First-principles data

compound & symmetry & method & m$_h$* normal to the bc plane [mₑ] & hole eff. mass (c direction) [mₑ] \\
\hline
LiH$_3$As$_2$O$_7$ & No. 12 & r2SCAN meta-GGA & 12 & 21 \\